formula & space group & case & method & remark & result \\
\hline
MoWSe$_4$ & - & sheet & LDA & - & ionization potential 5.47 eV \\
In$_5$PAs$_4$ & R3m & - & r2SCAN & doubtful: it includes the strain energy of another functional's geometry & formation energy from the elements -0.39 eV per atom \\
Ga$_2$Cd$_3$Pt$_3$ & Pmm2 & - & PET-OMAD-S (machine-learned potential) & - & atomic volume 16.7 Å³ per atom \\
W$_4$SeTe$_7$ & P3m1 & - & rev-vdW-DF2 & doubtful & electron effective mass m* 0.52 m₀ \\
Ti2TaVSi4 & Pmmm & - & PBEsol & - & density of states within about 0.2 eV of the Fermi energy 0.575 states/eV per atom \\
VMoN$_2$ & Pmm2 & - & r2SCAN & - & atomic volume 9.3 Å³ per atom \\
Pt$_3$NiSi$_4$ & Pm & +1.2% biaxial strain in the (001) plane & PBE & - & unit cell dimension a 5.569 angstrom; b-axis lattice constant 3.614 angstrom; c-axis length 5.873 angstrom; mass per unit volume 10.63 g cm⁻³; average nearest-neighbour interatomic distance 2.393 angstrom; shortest Ni–neighbor distance in the first coordination shell 2.368 angstrom \\
Cd$_4$MgSe$_2$Te$_3$ & I-4m2 & +1.5% uniaxial strain along [110] & PBEsol & - & average transverse strain -0.627 % \\